Within WC, CaLa [P4/nmm, #129] is found to have an electronic DOS in a window of about ±0.2 eV centered on the Fermi energy of 1.283 states/eV per atom.

Within rVV10, a sheet of Zr2TiMoSe8 [C2/m] (2 layers) is found to have a cleavage energy E_cl of 0.48 J/m².

Within LDA, Bi2STeI2 [Pm, #6] is found to have a harmonic average of the effective mass of holes over crystal directions of 1.791 m₀.

Ga2TeSe4 [C2/m, #12] was studied in rVV10, where its E_f equals -0.39 eV per atom.

Within PBEsol, a neutral copper vacancy (V_{Cu}) (next to 8 Cu and 2 W) in WCu4 [Pm, #6] (30-atom cell) is found to have an electronic DOS in a window of about ±0.4 eV centered on the Fermi energy of 0.572 states/eV per atom.

A neutral hafnium vacancy (V_{Hf}) in HfZrCS [R3m, #160] (28-atom cell) was studied in r2SCAN+SOC, where its electronic DOS in a window of about ±0.4 eV centered on the Fermi energy equals 0.321 states/eV per atom.

Within r²SCAN, a neutral lanthanum vacancy (V_{La}) (next to 1 Ga, 3 La and 2 Si) in La8Ga2Si [P-1, #2] (33-atom cell, from the pure elements) is found to have an E_form of 0.59 eV.

A neutral phosphorus vacancy (V_{P}) (site 2 of 2) in Sr4P2ClBr [P2/m, #10] (32-atom cell, from the pure elements) was studied in HSE06 (remark: doubtful: it includes the strain energy of another functional's geometry), where its E_form equals 4.19 eV.

GaB3N4 [P-43m] was studied in rSCAN (remark: doubtful: it includes the strain energy of another functional's geometry), where its energy of mixing ΔE_mix (reference states: GaN and BN, both in space group F-43m) equals 394.6 meV per atom.

Within SCAN, a neutral phosphorus interstitial (P_{i}) in InGa5P6 [R3, #146] (24-atom cell, from the pure elements) (remark: doubtful: it includes the strain energy of another functional's geometry) is found to have an E_form of 3.28 eV.

Within r²SCAN, a neutral tin vacancy (V_{Sn}) (next to 2 Ge, 1 Si and 1 Sn) in ordered Sn0.375Si0.125Ge0.5 [Amm2, #38] (32-atom cell) (remark: doubtful: a label or description may not fit the structure that was computed) is found to have an electronic DOS in a window of about ±0.4 eV centered on the Fermi energy of 0.205 states/eV per atom.

Within HSE06, a (110) film of FeSi (about 14 Å thick, with Ru for the outermost Fe) (remark: doubtful) is found to have an electron work function of 4.98 eV.

Within PBEsol, RuPdZnGa [F-43m] (remark: without LO-TO splitting) is found to have a highest phonon wavenumber at q = 0 (without LO–TO splitting) of 215 cm-1.

a (10-11)-oriented Fe2Ir3 surface [R-3m, #166] (9.2 Å film) was studied in r²SCAN, where its electronic DOS in a window of about ±0.2 eV centered on the Fermi energy equals 0.991 states/eV per atom, its spin polarization ratio near the Fermi energy equals -15.66 % and its highest spin magnetic moment among all atomic sites equals 3.284 μB.

Within SevenNet-0 (machine-learned potential), a (10-11)-oriented FeCu2Al4 surface [R-3m, #166] (10.5 Å film) is found to have a surface energy σ of 1.19 J/m².

Within r²SCAN, a (100)-oriented MoRuGe4 surface [P21/m, #11] (18.9 Å film) is found to have an electron work function of 4.66 eV.